Relaxed structures from a DFT study of interstitial C at the coherent twin boundary on (111) in Au (Fm-3m)

They can include metastable forms, forms that only their symmetry keeps from distorting, and reference structures, such as a clean host or a free molecule. Many lattices were held, and may come from another functional. Learned potentials proposed many of the starting structures, and made any amorphous part.

A periodic cell with the fault and a point defect at one site (168 Au and 1 C atoms), relaxed in r2SCAN:
169
Lattice="8.7537 -5.054 0 0 10.108 0 0 0 33.4169" pbc="T T T"
Au 5.836 -3.369 2.368
Au 1.46 -0.841 2.368
Au 4.378 -0.841 2.368
Au 7.296 -0.843 2.363
Au 0.002 1.684 2.368
Au 2.919 1.685 2.367
Au 5.836 1.684 2.368
Au 1.461 4.211 2.368
Au 4.376 4.211 2.368
Au 7.295 4.211 2.363
Au 0.001 6.739 2.368
Au 2.919 6.74 2.363
Au 7.295 -4.212 4.745
Au 2.919 -1.685 4.745
Au 5.838 -1.684 4.745
Au 1.459 0.842 4.748
Au 4.378 0.842 4.748
Au 7.296 0.842 4.745
Au 0.001 3.37 4.745
Au 2.919 3.37 4.748
Au 5.837 3.37 4.745
Au 1.46 5.897 4.745
Au 4.377 5.897 4.745
Au 0 8.424 4.745
Au 4.378 -2.526 7.135
Au 7.296 -2.528 7.135
Au 0.001 0 7.137
Au 2.919 0.001 7.136
Au 5.836 0 7.137
Au 1.46 2.527 7.136
Au 4.377 2.527 7.136
Au 7.295 2.526 7.135
Au 0.002 5.054 7.135
Au 2.919 5.054 7.137
Au 5.835 5.054 7.135
Au 1.459 7.582 7.135
Au 7.294 -4.212 9.527
Au 2.919 -1.683 9.527
Au 5.838 -1.685 9.527
Au 1.459 0.842 9.528
Au 4.378 0.842 9.528
Au 7.297 0.842 9.527
Au 0.002 3.369 9.527
Au 2.919 3.37 9.528
Au 5.835 3.369 9.527
Au 1.459 5.898 9.527
Au 4.378 5.898 9.527
Au 0 8.423 9.527
Au 5.836 -3.369 11.909
Au 1.458 -0.842 11.906
Au 4.379 -0.842 11.906
Au 7.297 -0.843 11.907
Au -0.001 1.683 11.906
Au 2.919 1.685 11.904
Au 5.838 1.683 11.906
Au 1.46 4.214 11.906
Au 4.377 4.214 11.906
Au 7.294 4.211 11.907
Au 0.001 6.739 11.909
Au 2.919 6.741 11.907
Au 4.377 -2.526 14.288
Au 7.296 -2.527 14.288
Au 0 0 14.288
Au 2.919 0 14.281
Au 5.837 0 14.288
Au 1.459 2.528 14.281
Au 4.378 2.528 14.281
Au 7.295 2.527 14.288
Au 0.001 5.054 14.288
Au 2.919 5.055 14.288
Au 5.836 5.054 14.288
Au 1.46 7.582 14.288
Au 2.919 -1.685 16.666
Au 5.838 -1.686 16.668
Au 1.459 0.842 16.656
Au 4.378 0.842 16.656
Au 7.298 0.842 16.668
Au 0 3.37 16.666
Au 2.919 3.37 16.656
Au 5.837 3.37 16.666
Au 8.753 3.368 16.668
Au 1.459 5.899 16.668
Au 4.378 5.899 16.668
Au 7.293 5.896 16.668
Au 1.455 -0.84 19.036
Au 4.382 -0.84 19.036
Au 7.301 -0.845 19.05
Au 0 1.68 19.036
Au 2.919 1.685 19.031
Au 5.837 1.68 19.036
Au 1.464 4.215 19.036
Au 4.374 4.215 19.036
Au 7.29 4.209 19.05
Au 2.919 6.746 19.05
Au 5.836 -3.369 19.054
Au 0.001 6.739 19.054
Au 4.386 -2.507 21.427
Au 7.308 -2.543 21.427
Au 2.919 -0.001 21.402
Au 5.869 -0.018 21.42
Au 1.459 2.528 21.402
Au 4.378 2.528 21.402
Au 7.283 2.511 21.427
Au 8.722 5.036 21.42
Au 0.021 5.052 21.427
Au 2.919 5.091 21.42
Au 5.816 5.052 21.427
Au 1.451 7.601 21.427
Au 1.351 0.78 23.745
Au 4.486 0.78 23.745
Au 2.919 3.495 23.745
Au 5.87 -1.71 23.84
Au 8.752 -1.683 23.822
Au 7.335 0.827 23.84
Au 8.721 3.344 23.84
Au 5.839 3.371 23.822
Au 1.454 5.938 23.84
Au 4.383 5.938 23.84
Au 7.256 5.881 23.84
Au 2.919 8.421 23.822
C 2.919 1.685 24.928
Au 7.286 -2.526 26.256
Au 2.919 -0.061 26.292
Au 5.852 -0.009 26.255
Au 8.749 0.008 26.256
Au 7.305 2.528 26.256
Au 1.406 2.558 26.292
Au 4.431 2.558 26.292
Au 8.739 5.045 26.255
Au 2.919 5.072 26.255
Au 5.842 5.062 26.256
Au 1.455 7.573 26.256
Au 4.382 7.573 26.256
Au 5.836 -3.369 28.648
Au 7.289 -0.838 28.648
Au 7.302 4.216 28.648
Au 0.001 6.739 28.648
Au 2.919 6.731 28.648
Au 8.744 -3.366 28.653
Au 4.381 -0.853 28.653
Au 2.919 1.685 28.66
Au 5.847 1.688 28.653
Au 1.452 4.22 28.653
Au 4.385 4.22 28.653
Au 1.457 9.255 28.653
Au 2.919 -1.685 31.03
Au 5.839 -1.686 31.028
Au 1.458 0.842 31.026
Au 4.379 0.842 31.026
Au 7.298 0.841 31.028
Au 0 3.37 31.03
Au 2.919 3.372 31.026
Au 5.837 3.37 31.03
Au 8.752 3.368 31.028
Au 1.46 5.899 31.028
Au 4.378 5.899 31.028
Au 7.293 5.895 31.028
Au 4.379 -2.526 33.405
Au 7.296 -2.528 33.405
Au 0.002 0.001 33.404
Au 2.919 0 33.405
Au 5.835 0.001 33.404
Au 1.46 2.527 33.405
Au 4.378 2.527 33.405
Au 7.295 2.526 33.405
Au 0.002 5.055 33.405
Au 2.919 5.053 33.404
Au 5.835 5.055 33.405
Au 1.459 7.582 33.405

A periodic cell with the fault and a point defect at one site (168 Au and 1 C atoms), relaxed in r2SCAN:
169
Lattice="8.7537 -5.054 0 0 10.108 0 0 0 33.4169" pbc="T T T"
Au 8.753 -3.372 2.3
Au 7.281 -0.875 2.312
Au 4.356 -0.82 2.312
Au 8.753 1.616 2.278
Au 2.974 1.714 2.278
Au 5.867 1.685 2.312
Au 1.471 4.179 2.312
Au 4.395 4.234 2.312
Au 7.293 4.208 2.3
Au 2.885 6.739 2.312
Au 5.778 6.768 2.278
Au 1.458 9.262 2.3
Au 8.753 -1.728 4.719
Au 5.755 -1.647 4.718
Au 7.298 0.75 4.718
Au 1.648 0.949 4.66
Au 4.451 0.887 4.718
Au 8.753 3.147 4.66
Au 2.996 3.407 4.718
Au 5.869 3.386 4.719
Au 1.454 5.804 4.718
Au 4.3 5.941 4.718
Au 7.104 6.003 4.66
Au 2.882 8.44 4.719
C 8.753 5.051 5.38
Au 5.835 -0.003 7.144
Au 8.753 -0.038 7.14
Au 4.406 2.541 7.14
Au 2.917 5.051 7.144
Au 4.345 7.595 7.14
Au 7.264 -2.517 7.165
Au 2.943 0.016 7.165
Au 1.487 2.537 7.165
Au 7.297 2.492 7.165
Au 5.809 5.07 7.165
Au 1.454 7.546 7.165
Au 8.753 5.051 7.411
Au 8.753 -1.709 9.545
Au 5.853 3.377 9.545
Au 2.899 8.431 9.545
Au 5.814 -1.683 9.551
Au 7.3 0.819 9.551
Au 1.486 0.856 9.634
Au 4.39 0.855 9.551
Au 8.753 3.333 9.634
Au 2.937 3.371 9.551
Au 1.452 5.873 9.551
Au 4.361 5.909 9.551
Au 7.265 5.91 9.634
Au 7.291 -0.854 11.929
Au 4.37 -0.839 11.929
Au 5.843 1.683 11.929
Au 1.461 4.2 11.929
Au 4.382 4.215 11.929
Au 2.908 6.737 11.929
Au 8.753 -3.366 11.973
Au 2.938 1.694 11.957
Au 8.753 1.657 11.957
Au 7.288 4.205 11.973
Au 5.813 6.748 11.957
Au 1.463 9.259 11.973
Au 7.287 -2.529 14.325
Au 2.921 0.002 14.325
Au 5.835 -0.003 14.308
Au 8.753 -0.015 14.32
Au 1.464 2.525 14.325
Au 4.386 2.53 14.32
Au 7.296 2.518 14.325
Au 2.917 5.051 14.308
Au 5.83 5.056 14.325
Au 8.753 5.051 14.336
Au 1.456 7.572 14.325
Au 4.365 7.584 14.32
Au 5.833 -1.686 16.694
Au 8.753 -1.69 16.698
Au 1.46 0.84 16.702
Au 4.378 0.84 16.694
Au 7.293 0.837 16.694
Au 2.918 3.368 16.694
Au 5.837 3.367 16.698
Au 8.753 3.364 16.702
Au 1.459 5.891 16.694
Au 4.373 5.894 16.694
Au 7.292 5.894 16.702
Au 2.915 8.421 16.698
Au 8.753 -3.372 19.076
Au 4.376 -0.845 19.07
Au 7.293 -0.846 19.07
Au 2.918 1.682 19.071
Au 5.835 1.681 19.07
Au 8.753 1.68 19.071
Au 1.458 4.208 19.07
Au 4.376 4.209 19.07
Au 7.293 4.208 19.076
Au 2.916 6.735 19.07
Au 5.833 6.736 19.071
Au 1.458 9.262 19.076
Au 7.292 -2.53 21.445
Au 2.917 -0.002 21.445
Au 5.835 -0.003 21.443
Au 8.753 -0.005 21.448
Au 1.459 2.524 21.445
Au 4.377 2.525 21.448
Au 7.294 2.523 21.445
Au 2.917 5.051 21.443
Au 5.834 5.052 21.445
Au 8.753 5.051 21.45
Au 1.457 7.577 21.445
Au 4.374 7.579 21.448
Au 5.835 -1.687 23.831
Au 8.753 -1.689 23.832
Au 1.459 0.84 23.832
Au 4.376 0.838 23.831
Au 7.292 0.839 23.831
Au 2.916 3.367 23.831
Au 5.836 3.367 23.832
Au 8.753 3.365 23.832
Au 1.459 5.893 23.831
Au 4.375 5.892 23.831
Au 7.292 5.894 23.832
Au 2.915 8.421 23.832
Au 7.292 -2.529 26.217
Au 2.918 -0.002 26.217
Au 5.835 -0.003 26.219
Au 8.753 -0.004 26.217
Au 1.459 2.525 26.217
Au 4.376 2.524 26.217
Au 7.294 2.522 26.217
Au 2.917 5.051 26.219
Au 5.833 5.052 26.217
Au 8.753 5.051 26.212
Au 1.458 7.576 26.217
Au 4.375 7.578 26.217
Au 8.753 -3.373 28.587
Au 4.375 -0.846 28.592
Au 7.294 -0.846 28.592
Au 2.916 1.681 28.592
Au 5.835 1.682 28.592
Au 8.753 1.682 28.592
Au 1.457 4.208 28.592
Au 4.376 4.208 28.592
Au 7.294 4.209 28.587
Au 2.917 6.736 28.592
Au 5.835 6.735 28.592
Au 1.457 9.263 28.587
Au 5.835 -1.687 30.966
Au 8.753 -1.692 30.963
Au 1.456 0.838 30.966
Au 4.376 0.838 30.966
Au 7.293 0.839 30.966
Au 2.916 3.367 30.966
Au 5.838 3.368 30.963
Au 8.753 3.368 30.966
Au 1.459 5.893 30.966
Au 4.375 5.892 30.966
Au 7.295 5.892 30.966
Au 2.913 8.422 30.963
Au 7.288 -2.533 33.339
Au 2.918 0.003 33.339
Au 5.835 -0.003 33.349
Au 8.753 -0.022 33.334
Au 1.464 2.521 33.339
Au 4.392 2.533 33.334
Au 7.299 2.52 33.339
Au 2.917 5.051 33.349
Au 5.834 5.057 33.339
Au 1.453 7.574 33.339
Au 4.359 7.587 33.334
Au 8.753 5.051 33.351

A periodic cell with the fault and a point defect at one site (168 Au and 1 C atoms), relaxed in r2SCAN:
169
Lattice="8.7537 -5.054 0 0 10.108 0 0 0 33.4169" pbc="T T T"
Au 2.917 1.683 2.087
Au 8.733 -3.384 2.318
Au 4.396 -0.855 2.318
Au 7.316 -0.857 2.336
Au 5.854 1.67 2.318
Au 8.753 1.683 2.333
Au 1.459 4.233 2.318
Au 4.375 4.233 2.318
Au 7.271 4.197 2.336
Au 5.835 6.737 2.333
Au 2.917 6.763 2.336
Au 1.437 9.253 2.318
C 2.917 1.683 4.121
Au 2.917 -1.655 4.75
Au 5.91 -1.729 4.749
Au 7.368 0.796 4.749
Au 8.677 3.325 4.749
Au 0.026 3.351 4.75
Au 5.807 3.351 4.75
Au 7.219 5.85 4.749
Au 1.459 5.98 4.749
Au 4.375 5.98 4.749
Au 1.264 0.729 4.823
Au 4.569 0.729 4.823
Au 2.917 3.591 4.823
Au 7.311 -2.553 7.169
Au 4.388 -2.502 7.169
Au 2.917 -0.004 7.181
Au 5.895 -0.037 7.206
Au 1.456 2.526 7.181
Au 4.377 2.526 7.181
Au 7.276 2.501 7.169
Au 0.028 5.049 7.169
Au 5.805 5.049 7.169
Au 8.692 5.017 7.206
Au 2.917 5.122 7.206
Au 1.446 7.606 7.169
Au 1.456 0.839 9.549
Au 4.378 0.839 9.549
Au 2.917 3.37 9.549
Au 5.839 -1.693 9.574
Au 8.75 -1.685 9.562
Au 7.301 0.839 9.574
Au 5.837 3.369 9.562
Au 8.748 3.361 9.574
Au 1.455 5.901 9.574
Au 4.379 5.901 9.574
Au 7.286 5.893 9.574
Au 2.917 8.418 9.562
Au 1.459 -0.84 11.935
Au 4.374 -0.84 11.935
Au 7.296 -0.846 11.944
Au 0.003 1.682 11.935
Au 2.917 1.683 11.929
Au 5.83 1.682 11.935
Au 8.753 1.683 11.947
Au 1.461 4.206 11.935
Au 4.373 4.206 11.935
Au 7.291 4.208 11.944
Au 2.917 6.739 11.944
Au 5.835 6.737 11.947
Au 4.376 -2.526 14.314
Au 7.296 -2.531 14.314
Au 2.917 -0.001 14.313
Au 5.834 -0.002 14.313
Au 1.459 2.524 14.313
Au 4.375 2.524 14.313
Au 7.291 2.523 14.314
Au 0.001 5.051 14.314
Au 2.917 5.051 14.313
Au 5.832 5.051 14.314
Au 1.457 7.582 14.314
Au -0.001 10.106 14.313
Au 5.835 -1.687 16.689
Au 1.457 0.84 16.689
Au 4.376 0.84 16.689
Au 7.294 0.84 16.689
Au -0.001 3.367 16.69
Au 2.917 3.368 16.689
Au 5.834 3.367 16.69
Au 8.752 3.367 16.689
Au 1.458 5.895 16.689
Au 4.376 5.895 16.689
Au 7.293 5.894 16.689
Au 2.917 8.422 16.69
Au 4.376 -0.844 19.064
Au 7.293 -0.844 19.065
Au -0.001 1.682 19.064
Au 2.917 1.683 19.065
Au 5.834 1.682 19.064
Au 8.753 1.683 19.063
Au 1.458 4.209 19.064
Au 4.375 4.209 19.064
Au 7.294 4.21 19.065
Au 2.917 6.736 19.065
Au 5.835 6.737 19.063
Au 1.458 9.264 19.064
Au 7.293 -2.529 21.44
Au 2.917 -0.003 21.439
Au 5.834 -0.002 21.439
Au 8.753 -0.001 21.44
Au 1.457 2.525 21.439
Au 4.376 2.525 21.439
Au 7.294 2.525 21.44
Au 2.917 5.052 21.439
Au 5.835 5.053 21.44
Au 8.753 5.052 21.439
Au 1.457 7.579 21.44
Au 4.376 7.579 21.44
Au 5.834 -1.686 23.827
Au 8.753 -1.687 23.826
Au 1.458 0.841 23.823
Au 4.375 0.841 23.823
Au 7.293 0.841 23.827
Au 2.917 3.367 23.823
Au 5.834 3.367 23.826
Au 1.458 5.893 23.827
Au 4.376 5.893 23.827
Au 7.294 5.895 23.827
Au 0 8.422 23.827
Au 2.917 8.421 23.826
Au 7.292 -2.529 26.213
Au 0.002 0 26.211
Au 2.917 -0.005 26.21
Au 5.831 0 26.211
Au 8.752 -0.001 26.213
Au 1.455 2.526 26.21
Au 4.378 2.526 26.21
Au 7.295 2.525 26.213
Au 2.917 5.048 26.211
Au 5.836 5.053 26.213
Au 1.457 7.577 26.213
Au 4.376 7.577 26.213
Au 8.748 -3.368 28.585
Au 4.375 -0.849 28.585
Au 7.286 -0.84 28.587
Au 2.917 1.683 28.577
Au 5.839 1.686 28.585
Au 8.753 1.683 28.594
Au 1.453 4.212 28.585
Au 4.38 4.212 28.585
Au 7.301 4.214 28.587
Au 2.917 6.728 28.587
Au 5.835 6.737 28.594
Au 1.458 9.259 28.585
Au 1.451 0.836 30.94
Au 4.382 0.836 30.94
Au 2.917 3.375 30.94
Au 7.296 -4.209 30.974
Au 5.829 -1.687 30.974
Au 8.735 -1.676 30.952
Au 7.292 0.845 30.974
Au 5.852 3.378 30.952
Au 1.454 5.89 30.974
Au 4.379 5.89 30.974
Au 0.004 8.421 30.974
Au 2.917 8.401 30.952
Au 2.917 -0.033 33.278
Au 1.431 2.54 33.278
Au 4.402 2.54 33.278
Au 7.286 -2.524 33.356
Au 0.001 -0.001 33.352
Au 5.833 -0.001 33.352
Au 8.745 0.002 33.356
Au 7.301 2.53 33.356
Au 2.917 5.05 33.352
Au 5.842 5.056 33.356
Au 1.458 7.57 33.356
Au 4.375 7.57 33.356

A periodic cell with the fault and a point defect at one site (168 Au and 1 C atoms), relaxed in r2SCAN:
169
Lattice="8.7537 -5.054 0 0 10.108 0 0 0 33.4169" pbc="T T T"
Au 4.395 -2.536 0.021
Au 7.3 -2.521 0.016
Au 0.001 0.001 0.004
Au 2.92 -0.005 0.016
Au 5.836 0.001 0.005
Au 1.455 2.533 0.016
Au 4.36 2.518 0.021
Au 7.289 2.53 0.016
Au 5.835 5.049 0.016
Au 0.001 5.076 0.021
Au 2.918 5.055 0.005
Au 1.466 7.584 0.016
Au 5.84 -3.37 2.391
Au 1.458 -0.84 2.388
Au 4.378 -0.84 2.387
Au 7.294 -0.841 2.387
Au 0.001 1.684 2.388
Au 2.915 1.684 2.391
Au 5.837 1.685 2.387
Au 1.461 4.213 2.387
Au 4.377 4.214 2.387
Au 7.297 4.214 2.388
Au 0.001 6.744 2.391
Au 2.918 6.739 2.387
Au 7.296 -4.211 4.765
Au 2.918 -1.683 4.761
Au 5.836 -1.684 4.761
Au 1.459 0.843 4.765
Au 4.377 0.844 4.761
Au 7.296 0.844 4.761
Au 0.001 3.37 4.761
Au 2.919 3.37 4.761
Au 5.837 3.371 4.761
Au 1.459 5.898 4.761
Au 4.378 5.898 4.761
Au 0.001 8.426 4.765
Au 4.377 -2.525 7.149
Au 7.295 -2.525 7.148
Au 2.919 0.001 7.148
Au 5.836 0.001 7.145
Au 1.46 2.529 7.148
Au 4.378 2.529 7.149
Au 7.295 2.527 7.148
Au 0.001 5.055 7.149
Au 2.918 5.055 7.145
Au 5.835 5.055 7.148
Au 1.46 7.581 7.148
Au 0.001 0.001 7.154
Au 7.293 -4.209 9.534
Au 2.916 -1.682 9.534
Au 5.837 -1.682 9.533
Au 1.461 0.845 9.534
Au 4.378 0.843 9.533
Au 7.294 0.843 9.533
Au 0.001 3.368 9.534
Au 2.918 3.372 9.533
Au 5.839 3.372 9.534
Au 1.461 5.897 9.533
Au 4.376 5.897 9.533
Au 0.001 8.422 9.534
Au 5.836 -3.368 11.909
Au 1.46 -0.841 11.908
Au 4.378 -0.842 11.909
Au 7.295 -0.84 11.909
Au 0.001 1.686 11.908
Au 2.919 1.686 11.909
Au 5.836 1.686 11.909
Au 1.459 4.214 11.909
Au 4.377 4.212 11.909
Au 7.295 4.213 11.908
Au 0.001 6.739 11.909
Au 2.919 6.74 11.909
Au 4.378 -2.526 14.287
Au 7.296 -2.525 14.282
Au 0.001 0.001 14.281
Au 2.919 0 14.282
Au 5.836 0.001 14.284
Au 1.459 2.529 14.282
Au 4.377 2.528 14.287
Au 7.294 2.529 14.282
Au 0.001 5.056 14.287
Au 2.918 5.055 14.284
Au 5.836 5.054 14.282
Au 1.46 7.583 14.282
Au 7.295 -4.21 16.655
Au 2.918 -1.683 16.66
Au 5.84 -1.683 16.659
Au 1.46 0.844 16.655
Au 4.376 0.841 16.659
Au 7.294 0.846 16.659
Au 0.001 3.37 16.66
Au 2.915 3.371 16.659
Au 5.837 3.371 16.66
Au 1.461 5.9 16.659
Au 4.379 5.895 16.659
Au 0.001 8.424 16.655
Au 5.837 -3.369 19.033
Au 1.463 -0.843 19.029
Au 4.384 -0.845 19.036
Au 7.296 -0.833 19.036
Au 0.001 1.69 19.029
Au 2.917 1.685 19.033
Au 5.829 1.682 19.036
Au 1.459 4.221 19.036
Au 4.371 4.209 19.036
Au 7.292 4.211 19.029
Au 0.001 6.741 19.033
Au 2.925 6.736 19.036
Au 4.384 -2.529 21.422
Au 7.295 -2.511 21.399
Au 0.001 0.001 21.38
Au 2.931 -0.006 21.399
Au 5.836 0.001 21.425
Au 1.46 2.543 21.399
Au 4.371 2.525 21.422
Au 7.283 2.521 21.399
Au 5.824 5.048 21.399
Au 0.001 5.062 21.422
Au 2.918 5.055 21.425
Au 1.472 7.575 21.399
Au 7.273 -4.198 23.735
Au 1.482 0.856 23.735
Au 0.001 8.399 23.735
Au 2.921 -1.685 23.81
Au 5.832 -1.681 23.815
Au 4.382 0.846 23.815
Au 7.295 0.838 23.815
Au 0.001 3.373 23.81
Au 2.923 3.373 23.815
Au 5.834 3.369 23.81
Au 1.46 5.892 23.815
Au 4.373 5.9 23.815
Au 0.001 0.001 25.974
Au 4.404 -2.541 26.223
Au 7.299 -2.502 26.203
Au 2.937 -0.014 26.203
Au 5.836 0.001 26.218
Au 4.351 2.513 26.223
Au 7.273 2.52 26.203
Au 1.455 2.552 26.203
Au 5.818 5.04 26.203
Au 0.001 5.086 26.223
Au 2.918 5.055 26.218
Au 1.482 7.574 26.203
C 0.001 0.001 28.003
Au 5.867 -3.386 28.636
Au 4.452 -0.888 28.633
Au 7.299 -0.754 28.633
Au 5.759 1.645 28.633
Au 2.888 1.668 28.636
Au 4.303 4.166 28.633
Au 1.456 4.3 28.633
Au 2.996 6.699 28.633
Au 0.001 6.775 28.636
Au 1.651 -0.952 28.712
Au 0.001 1.907 28.712
Au 7.104 4.102 28.712
Au 5.868 -1.686 31.041
Au 4.359 0.817 31.041
Au 7.282 0.873 31.041
Au 2.887 3.368 31.041
Au 1.473 5.927 31.041
Au 4.396 5.871 31.041
Au 7.292 -4.209 31.06
Au 2.979 -1.718 31.082
Au 1.463 0.845 31.06
Au 5.776 3.336 31.082
Au 0.001 3.44 31.082
Au 0.001 8.421 31.06

A periodic cell with the fault and a point defect at one site (168 Au and 1 C atoms), relaxed in r2SCAN:
169
Lattice="8.7537 -5.054 0 0 10.108 0 0 0 33.4169" pbc="T T T"
C 2.917 1.684 0.592
Au 8.733 -3.355 2.385
Au 4.373 -0.868 2.385
Au 7.268 -0.828 2.365
Au 5.855 1.699 2.385
Au 1.435 4.22 2.385
Au 4.399 4.22 2.385
Au 7.32 4.226 2.365
Au -0.001 6.738 2.367
Au 2.917 6.707 2.365
Au 5.835 6.738 2.367
Au 1.461 9.24 2.385
Au 2.917 1.684 2.624
Au 2.917 -1.682 4.769
Au 5.843 -1.69 4.764
Au 1.43 0.825 4.845
Au 4.404 0.825 4.845
Au 7.302 0.836 4.764
Au 0.002 3.367 4.769
Au 2.917 3.401 4.845
Au 5.832 3.367 4.769
Au 8.745 3.364 4.764
Au 1.458 5.905 4.764
Au 4.376 5.905 4.764
Au 7.286 5.89 4.764
Au 4.379 -2.524 7.158
Au 7.296 -2.532 7.158
Au 2.917 -0.007 7.196
Au 5.852 -0.011 7.181
Au 1.453 2.529 7.196
Au 4.381 2.529 7.196
Au 7.292 2.522 7.158
Au 8.736 5.043 7.181
Au 0.004 5.053 7.158
Au 2.917 5.073 7.181
Au 5.831 5.053 7.158
Au 1.456 7.584 7.158
Au 5.835 -1.69 9.556
Au 8.746 -1.682 9.559
Au 1.455 0.839 9.565
Au 4.379 0.839 9.565
Au 7.298 0.843 9.556
Au 2.917 3.372 9.565
Au 5.842 3.372 9.559
Au 1.455 5.897 9.556
Au 4.38 5.897 9.556
Au 7.291 5.897 9.556
Au -0.001 8.418 9.556
Au 2.917 8.414 9.559
Au 4.374 -0.844 11.933
Au 7.291 -0.842 11.934
Au -0.001 1.686 11.933
Au 2.917 1.684 11.937
Au 5.835 1.686 11.933
Au 1.456 4.21 11.933
Au 4.378 4.21 11.933
Au 7.297 4.212 11.934
Au -0.001 6.738 11.934
Au 2.917 6.734 11.934
Au 5.835 6.738 11.934
Au 1.46 9.263 11.933
Au 7.294 -2.528 14.307
Au 0.001 0 14.306
Au 2.917 -0.003 14.308
Au 5.834 0 14.306
Au 1.457 2.527 14.308
Au 4.377 2.527 14.308
Au 7.294 2.525 14.307
Au 0 5.053 14.307
Au 2.917 5.051 14.306
Au 5.835 5.053 14.307
Au 1.458 7.58 14.307
Au 4.376 7.58 14.307
Au 2.917 -1.685 16.681
Au 5.835 -1.686 16.679
Au 1.458 0.841 16.68
Au 4.376 0.841 16.68
Au 7.294 0.841 16.679
Au 0 3.368 16.681
Au 2.917 3.369 16.68
Au 5.835 3.368 16.681
Au 1.458 5.895 16.679
Au 4.376 5.895 16.679
Au 7.294 5.895 16.679
Au -0.001 8.422 16.679
Au 4.377 -0.843 19.054
Au 7.295 -0.844 19.054
Au -0.001 1.683 19.054
Au 2.917 1.684 19.053
Au 5.835 1.683 19.054
Au 1.459 4.211 19.054
Au 4.376 4.211 19.054
Au 7.293 4.21 19.054
Au -0.001 6.738 19.053
Au 2.917 6.739 19.054
Au 5.835 6.738 19.053
Au 1.458 9.265 19.054
Au 4.377 -2.528 21.428
Au 7.294 -2.529 21.428
Au 2.917 -0.002 21.423
Au 5.836 -0.002 21.426
Au 1.457 2.526 21.423
Au 4.377 2.526 21.423
Au 7.294 2.525 21.428
Au 0 5.054 21.428
Au 2.917 5.054 21.426
Au 5.834 5.054 21.428
Au 8.752 5.052 21.426
Au 1.457 7.58 21.428
Au 2.917 -1.684 23.812
Au 5.837 -1.685 23.813
Au 1.459 0.842 23.807
Au 4.376 0.842 23.807
Au 7.295 0.84 23.813
Au 0.001 3.367 23.812
Au 2.917 3.368 23.807
Au 5.833 3.367 23.812
Au 8.751 3.369 23.813
Au 1.459 5.897 23.813
Au 4.375 5.897 23.813
Au 7.293 5.894 23.813
Au 7.293 -2.529 26.197
Au 0.004 0.001 26.193
Au 2.917 0.001 26.195
Au 5.831 0.001 26.193
Au 1.46 2.525 26.195
Au 4.375 2.525 26.195
Au 7.295 2.525 26.197
Au 2.917 5.048 26.193
Au -0.001 5.054 26.197
Au 5.835 5.054 26.197
Au 1.457 7.58 26.197
Au 4.377 7.58 26.197
Au 8.751 -3.363 28.568
Au 4.371 -0.848 28.568
Au 7.276 -0.833 28.562
Au 2.917 1.684 28.578
Au 5.837 1.691 28.568
Au 1.451 4.208 28.568
Au 4.383 4.208 28.568
Au 7.312 4.221 28.562
Au -0.001 6.738 28.579
Au 2.917 6.716 28.562
Au 5.835 6.738 28.579
Au 1.463 9.26 28.568
Au 8.692 -1.65 30.92
Au 1.456 0.84 30.941
Au 4.378 0.84 30.941
Au 2.917 3.37 30.941
Au 5.896 3.404 30.92
Au 2.917 8.351 30.92
Au 7.314 -4.186 30.96
Au 5.802 -1.682 30.96
Au 7.274 0.868 30.96
Au 1.444 5.865 30.96
Au 4.39 5.865 30.96
Au 0.033 8.426 30.96
Au 2.917 -0.221 33.294
Au 1.267 2.636 33.294
Au 4.567 2.636 33.294
Au 7.219 -2.48 33.368
Au 0.032 0.018 33.366
Au 5.802 0.018 33.366
Au 8.673 0.04 33.368
Au 7.369 2.574 33.368
Au 2.917 5.015 33.366
Au 5.915 5.094 33.368
Au 1.462 7.491 33.368
Au 4.372 7.491 33.368
